compound  space group  experiment  theory  result
ordered Cs0.5Rb0.5CaP  P4mm  -  r2SCAN+rVV10  electron density-of-states effective mass 0.34 m_e; N_C (300 K) 5e+18 per cm³; energy offset of the second conduction band from the first 0.02 eV; hole mass 1.1 m_e; hole density-of-states effective mass 1.3 m_e; effective density of states in the valence band at 300 K 3.9e+19 per cm³
MgCoF5  C2/c  -  r2SCAN+U  electron density-of-states effective mass 21 m_e; N_C (300 K) 2.5e+21 per cm³; energy distance to the next-lowest conduction band with the same spin orientation 0.00 eV; hole mass 12 m_e; hole density-of-states effective mass 11 m_e; effective density of states in the valence band at 300 K 9.6e+20 per cm³
KMgNiIO6  P312  -  DFT-r2SCAN  electron density-of-states effective mass 0.48 m_e; N_C (300 K) 8.3e+18 per cm³; energy distance to the next-lowest conduction band with the same spin orientation 0.95 eV; energy separation to the opposite-spin conduction band minimum 0.09 eV; hole mass 8.7 m_e; hole density-of-states effective mass 9.9 m_e
GdYZn2As2O2  P4mm  -  DFT-r2SCAN  electron density-of-states effective mass 0.53 m_e; N_C (300 K) 9.6e+18 per cm³; energy distance to the next-lowest conduction band with the same spin orientation 0.02 eV; hole mass 0.41 m_e; hole density-of-states effective mass 2.6 m_e; effective density of states in the valence band at 300 K 1.1e+20 per cm³
MnP2O7  P-1  -  r2SCAN+U  electron density-of-states effective mass 2.9 m_e; N_C (300 K) 1.2e+20 per cm³; energy distance to the next-lowest conduction band with the same spin orientation 0.16 eV; hole mass 6.5 m_e; hole density-of-states effective mass 6.2 m_e; effective density of states in the valence band at 300 K 3.8e+20 per cm³
SrEuGe2N4  I-4  -  DFT-r2SCAN  electron density-of-states effective mass 0.19 m_e; N_C (300 K) 2.1e+18 per cm³; energy distance to the next-lowest conduction band with the same spin orientation 0.54 eV; energy separation to the opposite-spin conduction band minimum 0.20 eV; hole density-of-states effective mass 39 m_e; effective density of states in the valence band at 300 K 6e+21 per cm³
Li2CdIrF8  Cmmm  -  DFT-r2SCAN  electron density-of-states effective mass 23 m_e; N_C (300 K) 2.7e+21 per cm³; energy distance to the next-lowest conduction band with the same spin orientation 2.57 eV; energy separation to the opposite-spin conduction band minimum 2.28 eV; hole mass 7.8 m_e; hole density-of-states effective mass 5.7 m_e
Hg2P2O7·2H2O  P-1  -  DFT-r2SCAN  electron density-of-states effective mass 0.51 m_e; N_C (300 K) 9.2e+18 per cm³; energy offset of the second conduction band from the first 1.43 eV; hole mass 8.0 m_e; hole density-of-states effective mass 11 m_e; effective density of states in the valence band at 300 K 9.1e+20 per cm³
Rb2UBrCl6  P1  -  r2SCAN+U  electron density-of-states effective mass 9.5 m_e; N_C (300 K) 7.4e+20 per cm³; energy distance to the next-lowest conduction band with the same spin orientation 0.00 eV; energy separation to the opposite-spin conduction band minimum 0.49 eV; hole density-of-states effective mass 17 m_e; effective density of states in the valence band at 300 K 1.8e+21 per cm³
ZnS  P3m1  ZnS (phase not stated): hole mass 0.59 m_e  DFT-r2SCAN  electron density-of-states effective mass 0.20 m_e; N_C (300 K) 2.3e+18 per cm³; energy offset of the second conduction band from the first 0.02 eV; hole mass 1.4 m_e; hole density-of-states effective mass 1.9 m_e; effective density of states in the valence band at 300 K 6.6e+19 per cm³
V6O7F5  P1  -  r2SCAN+U  electron density-of-states effective mass 2.2 m_e; N_C (300 K) 8.1e+19 per cm³; energy distance to the next-lowest conduction band with the same spin orientation 0.23 eV; energy separation to the opposite-spin conduction band minimum 1.44 eV; hole mass 2.3 m_e; hole density-of-states effective mass 1.6 m_e
NiCrV4O12  P1  -  r2SCAN+U  electron density-of-states effective mass 9.2 m_e; N_C (300 K) 7e+20 per cm³; energy distance to the next-lowest conduction band with the same spin orientation 0.09 eV; energy separation to the opposite-spin conduction band minimum 0.11 eV; hole mass 3.3 m_e; hole density-of-states effective mass 2.8 m_e
Ba2BiMnS5  Cmc21  -  r2SCAN+rVV10  electron density-of-states effective mass 2.4 m_e; N_C (300 K) 9.1e+19 per cm³; energy distance to the next-lowest conduction band with the same spin orientation 0.20 eV; hole mass 8.5 m_e; hole density-of-states effective mass 7.7 m_e; effective density of states in the valence band at 300 K 5.4e+20 per cm³
HgRu2O6  P-31m  -  DFT-r2SCAN  electron density-of-states effective mass 7.4 m_e; N_C (300 K) 5e+20 per cm³; energy distance to the next-lowest conduction band with the same spin orientation 0.00 eV; hole mass 1.2 m_e; hole density-of-states effective mass 1.8 m_e; effective density of states in the valence band at 300 K 6.1e+19 per cm³
Mo2(PO4)3  P-1  -  r2SCAN+U  electron density-of-states effective mass 15 m_e; N_C (300 K) 1.5e+21 per cm³; energy distance to the next-lowest conduction band with the same spin orientation 0.01 eV; hole mass 48 m_e; hole density-of-states effective mass 23 m_e; effective density of states in the valence band at 300 K 2.8e+21 per cm³
CaP4  P21/c  -  DFT-r2SCAN  electron density-of-states effective mass 1.8 m_e; N_C (300 K) 6.1e+19 per cm³; energy offset of the second conduction band from the first 0.84 eV; hole mass 0.65 m_e; hole density-of-states effective mass 0.69 m_e; effective density of states in the valence band at 300 K 1.4e+19 per cm³